| Formula | System | Functional | Remark | Areal density of contacts between yttrium in the film and niobium in the electrode [per nm²] | Minimum d(Y–Nb) across the interface (film Y, electrode Nb) [Å] | Average Y(film)–Nb(electrode) contact distance [Å] |
|---|---|---|---|---|---|---|
| short-circuited NbN(111)/wz-Al0.75Y0.25N(0001)/NbN(111) heterostructure with each electrode terminated by its Nb plane | 8-cation-layer film, minority cations ordered in zigzag chains, rocksalt NbN electrodes strained to the film lattice, monodomain with sharp interfaces, at the contact where P points away from the electrode | r2SCAN+rVV10 | not checked against measurements; the electrode is strained by up to 7.4%; an electrode reconstructed | 8.1 | 3.20 | 3.26 |